First-principles data

* TiSSe (space group P3m1), 2D sheet, 5 layers: PBE+D3(BJ) (remark: doubtful) WF 5.41 eV
* In5P2As2Sb(100) (space group Imm2), 6.6 Å film: PBE+D3(BJ) EA 4.32 eV
* ordered Ge0.5Si0.5O2(110) (space group C2221), 15.0 Å film: MACE-MPA-0 (machine-learned potential) E_surf 0.92 J m-2
* Ni6GeAl (space group P4/mmm): PBE max. atomic spin moment ms 0.191 Bohr magnetons
* TiNbS4 (space group Cmmm), (100) surface, 12.5 Å film: PBE WF 5.37 eV
* Pt(110) (space group Fm-3m), 4.2 Å film: PBEsol near-Fermi-level density of states (DOS, window half-width ≈ 0.2 eV) 2.566 states/eV per atom
* MoSi2-type AlAu2(001), 8.7 Å film: PBEsol near-Fermi-level density of states (DOS, window half-width ≈ 0.2 eV) 0.333 states/eV per atom
* Hg2CdSeTe2 (space group P3m1), neutral Te_Se center, 24-atom cell, from the pure elements: r2SCAN+D3(BJ)-ATM energy of formation 0.25 eV
* AlIn2P3 (space group P-3m1), neutral Va_P center (next to 3 Al and 3 In), 24-atom cell: PBEsol average nearest-neighbor outward relaxation at the defect site 0.118 Å, maximum host-atom displacement Δr_max 0.205 Å
* K2SbNbO6 (space group Pmm2), neutral Va_K center, 40-atom cell, from the pure elements: r2SCAN+rVV10 (remark: doubtful: it includes the strain energy of another functional's geometry) energy of formation 5.29 eV
* ordered Sn0.5Ge0.5S2 (space group I41/a), 2D sheet, 3 layers: r2SCAN+D3(BJ) (remark: doubtful) hole effective mass mh* harmonically averaged over directions 0.844 mₑ
* TaCrO4 (space group I-4m2): PBE atomic volume 12.3 A^3/atom